Computed values

According to HSE06, Mg(Si)-N(O) in α-quartz SiO2 (space group P3_221) (charge -1, spin 1, about C1 symmetry, nucleus: O with 1 Si at 1.56 Å and 1 Mg at 1.86 Å, 2.85 Å from the atom with the most spin) has a ¹⁷O A-tensor eigenvalue of smallest magnitude of -4.45 MHz, an intermediate-magnitude principal value of the ¹⁷O hyperfine tensor of -4.77 MHz, a ¹⁷O A-tensor eigenvalue of largest magnitude of -14.7 MHz and a core-polarisation term of the isotropic ¹⁷O HFCC of 2.64 MHz.
At the HSE06 level, V(Hf)-V(O) in polar orthorhombic HfO2 (space group Pca2_1) (charge -1, spin 1/2, on the O site with 3 Hf at a mean 2.10 Å, about C1 symmetry, nucleus: O with 3 Hf at 2.06 to 2.21 Å and 1 O at 2.22 Å, 2.22 Å from the atom with the most spin) (remark: this charge is never the stable one; the electron may be partly the host's own) shows a ¹⁷O A-tensor eigenvalue of smallest magnitude of -8.66 MHz, an intermediate-magnitude principal value of the ¹⁷O hyperfine tensor of -8.98 MHz, a ¹⁷O A-tensor eigenvalue of largest magnitude of -146 MHz and a core-polarisation term of the isotropic ¹⁷O HFCC of 39.0 MHz.